Calculated properties

ZnIr2Se4 [C2/m] by DFT (r2SCAN) → heat of formation -0.4 eV/atom
MgAu8 [C2/m] by DFT (r2SCAN) → heat of formation -0.2 eV/atom
ScInTe2 [P-3m1] by r2SCAN+rVV10 → heat of formation -1.0 eV/atom
ThBeP2 [I-42d] by r2SCAN+rVV10 → heat of formation -0.9 eV/atom